DFT results

Within HSEsol, In2B2NAs3 in Amm2, No. 38 (at 6 GPa) (remark: doubtful) is found to have a D(E) averaged from about 0.2 eV below to about 0.2 eV above E_F of 0.248 states/eV per atom.
Within SevenNet-l3i5+D3(BJ) (machine-learned potential), indium orthoarsenate (InAsO4) in C2221, No. 20 is found to have an arithmetic mean of the Voigt and Reuss shear moduli of 9.29 GPa, an aggregate Young's modulus Y (VRH) of 24.21 GPa, an isotropic Poisson ratio (VRH) of 0.302, a longitudinal wave speed c_L in a polycrystal of 2.663 km s⁻¹, a polycrystalline transverse sound velocity of 1.417 km s⁻¹ and a Debye temperature derived from elastic moduli of 190.4 K.
the Au-Cu-In compound Au4Cu3In in I4/mmm, No. 139 was studied in PET-OMAD-S (machine-learned potential) (remark: without LO-TO splitting), where its top zone-centre optical mode equals 187 cm-1.
Within r2SCAN, the yttrium scandium oxide Y3ScO6 in R3, No. 146 (uniaxial strain ε = -0.8% along [0001]) is found to have an atomic volume of 13.7 Å³/atom.
Within HSEsol, CuAgGeS3 in Cm (-2.25% biaxial strain in the (001) plane, other dimensions held) is found to have a calculated band gap of 0.75 eV.
the lead vanadium oxide PbVO3 in P21/m, No. 11 (without spin polarization) was studied in optB88-vdW (remark: doubtful: it includes the strain energy of another functional's geometry), where its total energy referenced to the ferromagnetically initialised calculation equals 227.2 meV per V atom.
Within PBEsol, the Mn-Pd compound MnPd8 in I4/mmm, No. 139 (biaxially strained by -1.5% in the (110) plane, cell otherwise fixed) is found to have a D(E) averaged from about 0.2 eV below to about 0.2 eV above E_F of 1.392 states/eV per atom, a spin polarization P close to the Fermi level of 16.99 %, a maximum site-projected spin moment of 3.793 μ_B, a strain energy E_s of 8.661 meV atom⁻¹ and a direction-averaged in-plane stress σ_ip (positive for tension) of -6.679 GPa.
Within MS-PBEl, Cu2HgSiSe2Te2 in Fmm2 (remark: doubtful: the gap is so narrow that the bands may be crossed or inverted) is found to have a calculated band gap of 0.03 eV.
the rubidium yttrium bismuth hydride RbYBiH in R3m, No. 160 was studied in HSE06, where its calculated band gap equals 2.33 eV.
MgLaNi2Bi2 in P-3m1 was studied in PET-OMat-S (machine-learned potential), where its minimum optical phonon frequency ω_min at the Γ point (imaginary modes negative) equals 53.04 cm-1.
the Au-Cu compound Au2Cu in Fmmm, No. 69 (I4mm ordered phase) was studied in optB88-vdW, where its D(E) averaged from about 0.4 eV below to about 0.4 eV above E_F equals 0.276 states/eV per atom.
Within r2SCAN, MgCdAgInS4 in Cm, No. 8 (applied [001]–[010] shear of +3.6%) is found to have a median optical transition energy of 6.114 eV, a strain energy E_s of 1.588 meV atom⁻¹ and a shear stress component of 0.582 GPa.
the barium strontium tungsten sulfide Ba2SrWS6 in C2/m, No. 12 was studied in r2SCAN, where its enthalpy of formation equals -1.61 eV per atom.
the Sc-Rh-Ni-Ga compound Sc4RhNi2Ga in R-3m, No. 166 (using the Sc4RhPd2Ga cell parameters) was studied in PBEsol, where its calculated band gap equals 0.00 eV.
H8Mn3P2O12 in P21/c, No. 14 was studied in r2SCAN (remark: not the ground state), where its atomic volume equals 9.3 Å³/atom.
Bi2WO6 in Aea2 was studied in r2SCAN (remark: doubtful), where its reciprocal of the direction-averaged inverse hole effective mass equals 4.611 m₀.
the manganese silver selenide MnAg3Se4 in I-42m, No. 121 (alternating spin-up and spin-down (110) planes) was studied in PBEsol, where its calculated band gap equals 0.00 eV.
yttrium tribromide (YBr3) in P63/m, No. 176 (using the CeBr3 cell parameters) was studied in LDA, where its electron effective mass equals 1.32 m₀.
the Co-Pt-Cu compound CoPtCu5 in R3m, No. 160 (ε_biax = -2.4% in the (0001) plane) was studied in r2SCAN, where its atomic volume equals 11.8 Å³/atom.
Within rSCAN, Hf2MnPt9 in P4/mmm is found to have a D(E) averaged from about 0.4 eV below to about 0.4 eV above E_F of 0.502 states/eV per atom, a spin polarization P close to the Fermi level of 11.00 % and a maximum site-projected spin moment of 4.166 μ_B.
Within rev-vdW-DF2, AgSe2O5 in C2/c, No. 15 (ε_biax = -4.5% in the (001) plane) is found to have an atomic volume of 14.6 Å³/atom.
chalcopyrite magnesium silicon diphosphide (uniaxially strained by -4.5% along [110], zero transverse strain) was studied in r2SCAN, where its electron effective mass equals 0.34 m₀.
Within HSE06+D3, C7H5AtO2 in P21 is found to have an atomic volume of 12.3 Å³/atom.
the hafnium carbide Hf2C in P-3m1, No. 164 was studied in PBEsol, where its elastic tensor component C13 equals 62.67 GPa, its elastic tensor component C33 equals 274.1 GPa, its elastic tensor component C44 equals 33.13 GPa, its isotropic Poisson ratio (VRH) equals 0.288, its longitudinal wave speed c_L in a polycrystal equals 4.302 km s⁻¹ and its polycrystalline transverse sound velocity equals 2.347 km s⁻¹.